When L12 CrPt3 (space group Pm-3m) (+1.5% biaxial strain in the (110) plane) is calculated with PBEsol, the lowest zone-center optical phonon frequency (negative if imaginary) is 115.6 cm-1.
We ran PET-OMat-S (machine-learned potential) on NbCu2 (space group I4/mmm) (on the lattice of NbPt2) and found that its lowest zone-center optical phonon frequency (negative if imaginary) is 127.7 cm-1.
When AgAlS2 (space group P3m1) (+1% biaxial strain in the (10-10) plane, other dimensions held) is calculated with PET-OMAD-S (machine-learned potential), the lowest zone-center optical phonon frequency (negative if imaginary) is 39.74 cm-1.
When tetragonal Y2N (space group I4_1/amd) is calculated with r2SCAN, the lowest zone-center optical phonon frequency (negative if imaginary) is 129.8 cm-1.
We ran PBEsol on Zr3TaC2N2 (space group R-3m) (-3% biaxial strain in the (0001) plane) and found that its lowest zone-center optical phonon frequency (negative if imaginary) is 119.2 cm-1.
We ran optB86b-vdW on tetragonal SrMg2H6 (space group P4/mmm) and found that its lowest zone-center optical phonon frequency (negative if imaginary) is 163.6 cm-1.
Experimentally, unstrained ZrO2 (P42/nmc) has a thermal conductivity of 2.3 W/(m K) (TZP ceramic). Experimentally, unstrained ZrO2 (tetragonal, P42/nmc) has a thermal conductivity of 2.5 W/(m K) (ceramic, 293 K, Y2O3-stabilised (Y-TZP)) and a thermal conductivity of 3 W/(m K) (ceramic, yttria-stabilised (Y-TZP)). When tetragonal zirconia (ZrO2) (space group P4_2/nmc) (+1% uniaxial deformation along [100]) is calculated with PBEsol, the lowest zone-center optical phonon frequency (negative if imaginary) is 90.79 cm-1, the mean κ_lat (T = 300 K) is 5.137 W/m-K, the κ_lat ⊥ c at 300 K is 5.743 W/m-K, the lattice thermal conductivity in the c direction at 300 K is 3.925 W/m-K and the average lattice thermal conductivity of the isotopically pure crystal at 300 K is 5.154 W/m-K.
We ran PET-OMat-S+D3(BJ) (machine-learned potential) on trigonal Sn2SiS2Se4 (space group P3m1) (external pressure of 3 GPa) and found that its lowest zone-center optical phonon frequency (negative if imaginary) is 29.77 cm-1.
When trigonal strontium chloride (SrCl2) (space group P-3m1) is calculated with r²SCAN+D3(BJ), the lowest zone-center optical phonon frequency (negative if imaginary) is 164.9 cm-1.
We ran PET-OMat-S (machine-learned potential) on Sc2AgGa3 (space group Pmm2) (at 8 GPa) and found that its lowest zone-center optical phonon frequency (negative if imaginary) is 75.51 cm-1.
When In5P2As3 (space group Cm) (at 3 GPa) is calculated with PET-OMAD-S (machine-learned potential), the lowest zone-center optical phonon frequency (negative if imaginary) is 44.36 cm-1.
When tetragonal SrRuNiSi2 (space group I-4m2) is calculated with PET-OMat-S (machine-learned potential), the lowest zone-center optical phonon frequency (negative if imaginary) is 141.7 cm-1.
We ran PBEsol on orthorhombic Y2NiAg (space group Amm2) (in the Y2PtAg lattice) and found that its lowest zone-center optical phonon frequency (negative if imaginary) is 90.60 cm-1.
When orthorhombic WPt3 (space group Pmmm) is calculated with PBEsol, the lowest zone-center optical phonon frequency (negative if imaginary) is 86.27 cm-1, the dimensionless electron–phonon coupling λel-ph is 0.325 and the conduction-electron mean free path at 300 K is 9.609 nm.
When tetragonal Mg2CuGaSe4 (space group I-42m) is calculated with PET-OMat-S (machine-learned potential), the lowest zone-center optical phonon frequency (negative if imaginary) is 66.69 cm-1.
When tetragonal Hf2Mn (space group I4/mmm) is calculated with PET-OMat-S (machine-learned potential), the lowest zone-center optical phonon frequency (negative if imaginary) is 82.87 cm-1.